DFT results

At the r2SCAN level, Zn3Cu9Ca2 (No. 21) shows a volume-specific absorption cross-section σ_abs/V of a small sphere in H₂O (400–700 nm) of 23 μm²/μm³ and a volume-specific absorption cross-section σ_abs/V of a small sphere in H₂O (700–1350 nm) of 2.7 μm²/μm³.

At the r2SCAN level, PdK2FrF5 (No. 127) shows an effective mass of electrons of 20.00 m0.

According to r2SCAN, Ba2Ga3Si (P-6m2) has a density of electronic states at εF of 0.52 per eV per atom.

At the r2SCAN+rVV10 level, MgCaBaSb2 (No. 36) shows a V/N of 33.0 Å³ per atom.

At the r2SCAN level, Ac2TlK3O6 (No. 12) shows a K 3p electron count per atom (filled states) of 5.9, a DOS-weighted average of E − E_VBM over occupied K 3p states of -12.46 eV, a Tl 6s electron count per atom (filled states) of 0.8, a DOS-weighted average of E − E_VBM over occupied Tl 6s states of -4.83 eV, a Tl 6p electron count per atom (filled states) of 0.7 and a DOS-weighted average of E − E_VBM over occupied Tl 6p states of -2.04 eV.

According to r2SCAN, Mg5Pt6Ge (Cmmm) has a lightness (L*) of 79, an a* coordinate in CIELAB color space of 4, a b* (CIELAB color) of 0.00 and a chroma in the CIE L*a*b* colour space of 4.

According to r2SCAN, Ni9CrHf2 (No. 123) has a formation enthalpy of -0.29 eV/atom.

At the r2SCAN level, the 119Sn nuclear gamma resonance (NGR) spectrum of Sn4Pd3TiLa2 (No. 115) shows a site-averaged isomer shift δIS (CaSnO3 or SnO2 reference) of 1.75 mm/s.

According to r2SCAN+rVV10 shifted to the HSE06 gap, C12H12Br4N2O4 (No. 15) has a long-wavelength index of refraction of 1.77, an optical permittivity ε_opt of 3.14, a real part of the complex refractive index at 589 nm of 1.81, a Δn(λ → ∞) of 0.093, a double refraction for 589 nm light of 0.102 and an Abbe number Vd of 31.

According to r2SCAN, Al6GaZn5 (No. 10) has a Zn 3d electron count per atom (filled states) of 9.9, an occupied Zn 3d band centre relative to EF of -7.99 eV, a Ga 4s electron count per atom (filled states) of 1.2, an occupied Ga 4s band centre relative to EF of -6.13 eV, a Ga 4p electron count per atom (filled states) of 2.4 and an occupied Ga 4p band centre relative to EF of -4.62 eV.

According to r2SCAN, triclinic LiTiO5P has a splitting of the top two valence bands of 0.06 eV.

According to HSE06, Ta2CrSr3O9 (No. 164) has a calculated Eg (one spin channel) of 4.32 eV.

At the r2SCAN level, Y4SnC2Bi (No. 187) shows a bulk modulus K of 84 GPa.

At the r2SCAN+rVV10 shifted to the HSE06 gap level, InSbS3 (No. 62) shows a long-wavelength index of refraction of 2.92, an optical permittivity ε_opt of 8.52, a real part of the complex refractive index at 589 nm of 3.28, a Δn(λ → ∞) of 0.183, a double refraction for 589 nm light of 0.247 and a direct absorption edge (α = 1 μm⁻¹) of 2.29 eV.

According to r2SCAN, GaCo2Hf2 (No. 71) has a rigidity modulus of 62.4 GPa, a modulus of elasticity in tension of 165 GPa, a Poisson's ratio of 0.32, a theoretical density of 11.6 g cm⁻³, a hydrostatic bulk modulus of 156 GPa and an elastic anisotropy index Aᵁ of 0.42.

According to r2SCAN+rVV10, Ta3CSe3 (R-3) has a N(EF) including spin-orbit coupling of 0.41 per eV per atom.

According to r2SCAN, Ca3Ag2Zn (Cmmm) has a Ca–Zn nearest-neighbor distance of 3.17 Å and a Ca–Ag nearest-neighbor distance of 3.18 Å.

According to r2SCAN+rVV10, CsPbPuCl6 (P1) has an energy above the hull (EAH) of 43 meV/atom, a crystal binding energy relative to isolated atoms of 3.82 eV/atom, a theoretical density of 4.76 g cm⁻³ and a formation energy with SOC of -2.056 eV/atom.

At the r2SCAN level, Zn5Pd4Ta (No. 123) shows a lightness (L*) of 82, an a* coordinate in CIELAB color space of -1, a b* (CIELAB color) of 9 and a chroma in the CIE L*a*b* colour space of 9.

At the r2SCAN level, Ba8PdPtAu2 (P2/m) shows a bulk modulus K of 20 GPa.

At the r2SCAN level, HfPtGa6 (R-3m) shows a bare conduction-electron plasma energy Ep of 4.72 eV, a smallest principal Drude plasma energy ħω_p of 4.16 eV, a lowest plasmon energy of 14.80 eV, a solar absorptance of an opaque sample of 41 %, a visible transmittance T_vis at a film thickness of 10 nm of 14 % and a spectral width of the indefinite-permittivity range of 0.00 eV.

According to r2SCAN, PaS2O8F (No. 164) has a fluorine electric field gradient (Vzz) of 11.1 ×10²¹ V/m² and a ηQ(F) of 0.00.

At the r2SCAN+rVV10 level, ordered Hg0.25Zn0.75Se (No. 31) shows a C11 of 96.3 GPa, a C12 of 50.8 GPa, a C13 of 40.2 GPa, a C22 of 96.3 GPa, a C23 of 40.0 GPa and a C33 of 118 GPa.

According to r2SCAN, Ca2Pt4InSn3 (P-4m2) has a spectral width of the indefinite-permittivity range of 0.00 eV and a mean imaginary part of the interband dielectric function from 800 to 2500 nm of 38.

According to r2SCAN+U shifted to the HSE06 gap, NaMn2CrCl8 (P2/m) has a long-wavelength index of refraction of 1.91, an optical permittivity ε_opt of 3.66, a real part of the complex refractive index at 589 nm of 2.01, a Δn(λ → ∞) of 0.033, a double refraction for 589 nm light of 0.073 and a direct absorption edge (α = 1 μm⁻¹) of 2.78 eV.

At the r2SCAN+rVV10 level, PuS3 (No. 11) shows an average Bader charge of Pu of 1.93 e and an average Bader charge of S of -0.64 e.

According to r2SCAN, Cu3As (No. 221) has a reflectance at 450 nm of 51 %, a reflectance at 550 nm of 42 %, a reflectance at 633 nm of 52 % and a reflectance at 650 nm of 54 %.

At the r2SCAN+rVV10 level, GaCaSb (No. 62) shows a Sb 5p electron count per atom (filled states) of 4.0 and a DOS-weighted average of E − E_VBM over occupied Sb 5p states of -2.89 eV.

At the r2SCAN level, CuPt3B (No. 166) shows an ε2 at 0.5 eV excluding the intraband (Drude) term of 54, an ε2 at 0.75 eV excluding the intraband (Drude) term of 53, an ε2 at 1 eV excluding the intraband (Drude) term of 34, an ε2 at 1.25 eV excluding the intraband (Drude) term of 30, an ε2 at 1.5 eV excluding the intraband (Drude) term of 29 and an ε2 at 2 eV excluding the intraband (Drude) term of 16.

At the r2SCAN level, Al4AgBa3 (No. 59) shows a volume-specific absorption cross-section σ_abs/V of a small sphere in H₂O (400–700 nm) of 19 μm²/μm³ and a volume-specific absorption cross-section σ_abs/V of a small sphere in H₂O (700–1350 nm) of 5.5 μm²/μm³.

At the HSE06 level, Bi2Ir2NbSc (No. 31) shows a calculated band-gap energy of 0.83 eV.

According to r2SCAN+U shifted to the HSE06 gap, SnFeMgO4 (No. 74) has a calculated excess of the optical onset over the energy gap of 1.52 eV, a direct absorption edge (α = 10 μm⁻¹) of 4.64 eV, a coefficient of direct absorption for 589 nm light of 0.47 per μm and a maximum theoretical PV efficiency for a 0.5-micrometer-thick absorber (direct absorption only) of 9.4 %.